Calculated properties

| Formula | Space group | Case | Method | Remark | Calculated band gap Eg [eV] | expt. |
|---|---|---|---|---|---|---|
| rhombohedral ordered Sc0.8In0.2N | R-3m, no. 166 | +0.75% biaxial strain in the (10-10) plane | PBE | - | 0.45 | - |
| tetragonal MoFe | P4/mmm, no. 123 | - | r2SCAN | - | 0.00 | - |
| trigonal Ga5AlP6 | P3m1, no. 156 | - | r2SCAN+D3(BJ) | - | 1.87 | - |
| InBSb2 | P3m1 | -0.8% biaxial strain in the (11-20) plane | PBEsol | - | 0.00 | - |
| perovskite lanthanum indium oxide | - | - | r2SCAN0 | - | 5.22 | - |
| cubic barium metatitanate | Pm-3m, no. 221 | +1.2% biaxial strain in the (001) plane | PBE | - | 1.67 | unstrained BaTiO3 (Pm-3m): band gap 3.41 eV (thermal gap from high-temperature equilibrium conductivity (above 600 C), conductivity minimum vs PO2) |
| beta-quicksilver | I4/mmm, no. 139 | - | LDA+SOC | - | 0.00 | band gap 0 eV (β, a metal, no gap) |
| zinc-blende gallium(III) antimonide | - | - | LDA | doubtful: so small a gap may close between the k-points | 0.08 | band gap 0.68 eV (zinc-blende, direct) |
| tetragonal ordered In0.75Ga0.25Se | I-42m, no. 121 | - | r2SCAN | - | 0.18 | - |
| monoclinic KLaSiS4 | P21/m, no. 11 | - | HSE06@PBE | - | 3.79 | - |
| trigonal YLaAl2O6 | P-3m1, no. 164 | on the lattice of YLuAl2O6 | LDA | - | 4.06 | - |
| rhombohedral HgAsSe2 | R-3m, no. 166 | on the lattice of HgSbSe2 | PBEsol | - | 0.00 | - |